Simulation summary

Si(100)-(2×1), with one F on each dimer atom, etch step F2(g) → F (on a further Si and a further Si) + F (on a further Si), with the surface's Si-Si parted (the first reaction of F2 near the C-Si back bond of (*Si)CF3; once the site has reacted with 2 F2; C in place of the reacting Si atom), 1.18 nm² cell; r²SCAN+rVV10; change in outward dipole moment per cell from the initial surface to the adsorbed products: -0.09 e Å
amorphous SiO₂ terminated by -OSi(CH₃)₃ at 2.1 nm⁻² and -OH at 2.1 nm⁻², etch step (*O)3Si(OSi(CH3)3) + HF(g) → (*O)3SiF + Si(CH3)3(OH)(g) (HF replacing OSi(CH3)3), Si site with initial Si-O bond lengths of 1.59, 1.61, 1.65 and 1.65 Å, cleavage of the 1.59 Å bond, 1.45 nm² surface cell; r²SCAN+rVV10 (remark: one patch of a glass that a learned potential made; one site of one small amorphous model); change in outward dipole moment per cell after the reaction step and removal of any gaseous product, relative to the surface before the step: -0.16 e Å